DFT results

Formula	Symmetry	System	Functional	Result	experiment
ThBeGe	P63/mmc	wavelength: 633, thickness: 10	r2SCAN+rVV10, from the optical spectrum	free-carrier plasma frequency ω<sub>p</sub> 3.14 eV	-
LiMgHg	P63/mmc	-	r²SCAN	density 6.83 g/cm³; energy above the convex hull of competing phases 6 meV atom⁻¹; cohesive energy 1.56 eV per atom; total density of states (TDOS) at E<sub>F</sub> 0.30 per eV per atom	-
Ta<sub>2</sub>O<sub>5</sub>	I-4m2	-	r²SCAN	enthalpy of formation -3.03 eV per atom	Ta2O5 (phase not stated): formation enthalpy -2090 kJ/mol (298 K)
AgO<sub>2</sub>	Cccm	-	r²SCAN	atomic volume 13.1 Å^3/atom	-
RbYI<sub>3</sub>	P6<sub>3</sub>/m	-	r2SCAN+rVV10	magnetic moment 0.00 Bohr magnetons per atom	-
RbBiSe<sub>2</sub>	R-3m	-	r2SCAN+rVV10	theoretical smallest direct gap 1.79 eV	-
Mn2Cu4InAl	R-3m	-	r2SCAN, from the Fermi surface	average plasma frequency 6.92 eV	-
Pd<sub>2</sub>ICl<sub>3</sub>	P1	temperature: 300, bands: hse06, carriers: holes, doping: 19	perturbation theory (r2SCAN)	electronic relative permittivity ε<sub>el</sub> provided to AMSET 6.9	-
CsKAu	Pnma	-	r2SCAN, for the best-conducting or the mean polarisation	lowest plasmon energy for the electric field along the most conductive direction or averaged over directions 2.29 eV	-
Lu<sub>3</sub>Ru<sub>3</sub>GeAs<sub>2</sub>	P-62m	-	r²SCAN	phonon-limited resistivity along the most conductive direction at 300 K 5.02 uOhm cm; maximum-to-minimum directional resistivity ratio 39.61; r2SCAN electron-phonon resistivity at 77 K in the Ziman approximation 2.56 uOhm cm; temperature coefficient of resistivity (TCR) due to electron-phonon scattering at 300 K, calculated with r2SCAN 0.355 % per K; Drude relaxation time at 300 K (r2SCAN) 25.8 fs; r2SCAN plasma frequency 3.64 eV	-
Ti<sub>4</sub>CN<sub>3</sub>	Pm-3m	-	r²SCAN	density 5.30 g/cm³; energy above the convex hull of competing phases 5 meV atom⁻¹; cohesive energy 6.82 eV per atom; total density of states (TDOS) at E<sub>F</sub> 0.36 per eV per atom	-
Zn<sub>2</sub>(NH<sub>2</sub>)F<sub>3</sub>	Pnma	-	r2SCAN+rVV10	static k value 6.4	-
SrPtTe	P2<sub>1</sub>3	-	the learned potential PET-MAD, at its own relaxed structure and not DFT's	V<sub>0</sub> (MLIP-relaxed structure) 28.15 Å^3/atom; formation energy from a machine learning potential at its own optimized geometries -1.126 eV per atom; ΔE<sub>MLIP</sub> vs. competing phases (all phases MLIP-relaxed) 274 meV atom⁻¹	-
beta-SrBr2	Fm-3m	-	HSE06	theoretical smallest direct gap 5.64 eV	-
NaZnNi<sub>2</sub>O<sub>4</sub>	C2/m	compare: mixture	RPBE	volume calculated with the RPBE functional 10.23 Å^3/atom; E<sub>form</sub> (GGA-RPBE) -0.889 eV per atom; maximum local magnetic moment (RPBE) 1.42 μ_B	-
LaSc<sub>5</sub>Zn<sub>6</sub>	P4/mmm	-	r²SCAN	atomic volume 19.6 Å^3/atom	-